Q: What does revPBE give for the (100) surface of ZrO2 in P42/nmc (7.2 Å film)?
A: The electron affinity χ is 2.31 eV.
In the lab, ZrO2 (phase not stated) shows an electron affinity of 2.4 eV.

Q: What does HSE06@PBE give for a (100)-oriented LiSiNO surface in Pca2₁ (13.1 Å slab)?
A: The electron affinity χ is 1.93 eV.

Q: What does PBE give for a (112̄0)-oriented Li₂HfF₆ surface in P3̄1m (5.0 Å slab)?
A: The electron affinity χ is 1.62 eV.

Q: What does HSE06@PBE give for the (001) surface of diamond cubic Si in Fd-3m (4.1 Å film, hydrogen-capped)?
A: The electron affinity χ is 3.15 eV.

Task: estimate the r²SCAN result for a (100)-oriented BPS₄ surface in I4̄ (13.2 Å slab).
Answer: electron affinity χ 3.37 eV

Task: estimate the LDA result for the (100) surface of Li2Sr2CTe in Pmn21 (8.2 Å film).
Answer: electron affinity χ 2.45 eV

Task: estimate the HSE06@PBE result for a free-standing 2D crystal of In₂AlGaSe₂Te₂ in Pm (2-layer slab) (remark: doubtful).
Answer: electron affinity χ 4.60 eV

Task: estimate the PBE result for a (112̄0)-oriented CuPt-type Ga₂AsSb surface (8.3 Å slab).
Answer: electron affinity χ 3.85 eV